DFT results

We ran DD-RSH-CAM on a bismuth substitutional on germanium (Bi_Ge) in rutile GeO2 [P4_2/mnm, #136] (remark: a charge may not be stable; this method missed its lab check on levels) and found that its emission bandwidth at 300 K for hole capture by a center of charge 0 is 0.78 eV. When the complex formed by a barium substitutional on hafnium and a sulfur substitutional on oxygen (Ba_Hf–S_O) in monoclinic HfO2 [P2_1/c, #14] (charge -1, spin 1/2, on the O site with 3 Hf at a mean 2.08 Å, about C1 symmetry, nucleus: Ba with 6 O at 2.36 to 2.61 Å and 1 S at 2.97 Å, part of the defect, 2.97 Å from the atom with the most spin) is calculated with hybrid DFT (HSE06) (remark: this charge is never the stable one; the isotropic part lacks core polarization), the principal ¹³⁷Ba hyperfine value (smallest in size) is 34.7 MHz, the principal ¹³⁷Ba hyperfine value (middle in size) is 35.1 MHz and the principal ¹³⁷Ba hyperfine value (largest in size) is 92.7 MHz. When the complex formed by a beryllium substitutional on gallium and an iron substitutional on gallium (Be_Ga–Fe_Ga) in β-Ga2O3 (in its lowest form at each charge) is calculated with hybrid DFT (HSE06) (remark: the supercell may bias an open shell's anisotropy; not checked against measurements), the ΔE_f (q = +1, E_F = E_VBM) at a hydrostatic volume change ΔV/V_0 = -1.5% is -150 meV, the ΔE_f (q = +1, E_F = E_VBM) at a hydrostatic volume change ΔV/V_0 = +1.5% is 138 meV, the change in defect formation energy at -2% biaxial strain in the (001) plane for charge state +1, with the Fermi level at the VBM is -507 meV, the change in defect formation energy at +2% biaxial strain in the (001) plane for charge state +1, with the Fermi level at the VBM is 568 meV, the change in defect formation energy at -1% strain under uniaxial stress along [100], charge state +1, Fermi level at the VBM is -66 meV and the change in defect formation energy at +1% strain under uniaxial stress along [100], charge state +1, Fermi level at the VBM is 66 meV. When the nearest metal to an H on metal at an O vacancy holding two H (charge 0) in amorphous In-Ga-Zn oxide (In:Ga:Zn = 1:2:1) is calculated with HSE06 ΔSCF on r2SCAN geometries (remark: not checked against measurements; a learned potential made the glass; some sites include a lasting rearrangement of the glass), the Zn 2p core-level shift (CLS) averaged over 4 Zn sites and referenced to the mean Zn binding energy in the defect-free film is 0.12 eV, the ΔE_B(Zn 2p) relative to the Zn average in the defect-free film (minimum of 4 Zn sites) is -0.36 eV, the ΔBE(Zn 2p) relative to the Zn mean in the defect-free film (max of 4 Zn sites) is 0.47 eV and the 1σ scatter in ΔE_B(Zn 2p) over 4 sites where the atom is Zn is 0.40 eV. We ran r2SCAN on HSE06 geometries on the complex formed by a magnesium substitutional on silicon and an oxygen interstitial defect (Mg_Si–O_i) in beta-Si3N4 (charge -1, spin 1/2, about Cs symmetry, nucleus: O with 1 N at 1.34 Å and 1 Mg at 2.25 Å, part of the defect and with the most spin) and found that its oxygen-17 quadrupole coupling constant (QCC) is 16.1 MHz and its Voronoi atomic spin population ρ is 0.551 electrons. When a C atom (bonded to 3 H and N; one of 8 alike) of intact adsorbed Zr(NMe2)4 on OH/4H-SiC(0001) (1 OH on every top-layer Si) (coverage 1.02 per nm²) is calculated with r2SCAN on r2SCAN+rVV10 geometries (remark: an idealized termination; at best metastable, as a reacted form is lower), the Bader charge on C in the ground state is 0.33 e, the net Bader charge of the core-ionized carbon atom, core-hole charge included is -0.77 e, the Bader electrons gained by the adsorbate upon core-hole creation (overestimates the charge transfer) is 0.09 and the highest minus lowest initial-state C 1s core-level shift (CLS) among like atoms is 0.50 eV. When the reaction Cu* + Cl* + N2H4(g) → Cu vacancy + CuCl(N2H4)(g) at a top Cu atom (originally bonded to 3 Cl) on (110) facet of CuCl (1.60 nm² cell) is calculated with rev-vdW-DF2//r2SCAN+rVV10 (remark: not checked against measurements; the whole slab distorted, so it may not be the real surface), the overall reaction energy, normalised to the number of atoms removed is 0.69 eV. When K on Ga's site in wurtzite GaN [P63mc] (charge 0, spin 1, about Cs symmetry) is calculated with hybrid DFT (HSE06), the spin population summed over all Ga atoms is -0.04 electrons, the spin population summed over all K atoms is 0.08 electrons and the spin population summed over all N atoms is 1.95 electrons. We ran ωB97M-V/SMD//B3LYP-D4 on the aqueous oxidation of the Si-Sb bond of SiH2(OH)-SbH2 (a cluster model of antimony-doped silicon) by H2O2 with F⁻ (3 further explicit waters, etchant at 1 mol/L, its parts already together, multistep oxidation) (remark: this method missed its lab check; the vibrations don't confirm a saddle) and found that its Gibbs free energy of TS2 (Si–Sb bond cleavage) relative to the separated reactants at 25 °C is 53.4 kJ mol⁻¹. When the band of the C-O stretch of CO bonded to W (the lower in wavenumber of 2 such; 2 modes per cell) at the reacting site after the step W(CO)6 → W(CO)5* + CO* on bare Ru(0001) (1.0 nm² cell) is calculated with r2SCAN+rVV10 (remark: such values missed their lab check in r2SCAN+rVV10; the product may have lower forms), the harmonic freq. (intensity-weighted avg.) is 2047 cm^-1. When a C atom (bonded to 3 H and N; one of 4 alike) of intact adsorbed SiMe2(NMe2)2 on pristine InP(110) (coverage 0.68 per nm²) is calculated with HSE06 ΔSCF on r2SCAN+rVV10 geometries (remark: its lab check passed, but had no case like this), the E_B(C 1s) (adsorbate-free surface E_vac = 0, calibrated to one experimental line) is 290.88 eV. When a bilayer of GaSe-type GaInTe2 (Te-In-Ga-Te from the bottom) on GaSe-type GaInTe2 (Te-Ga-In-Te from the bottom) in AbbA BccB stacking (sites lettered from the bottom, anions in capitals) is calculated with DFT-LDA (remark: not checked against measurements), the interlayer spacing d (between the facing atomic planes) is 3.145 Å, the dipole potential step (upper vacuum relative to lower vacuum) is -43.3 mV, the frequency of the shearing vibration between rigid layers is 13.6 cm^-1, the interlayer breathing mode of rigid layers is 22.5 cm^-1 and the ⟨φ⟩_top − ⟨φ⟩_bottom (layer averages of the electrostatic potential at the atoms) is -46.7 mV.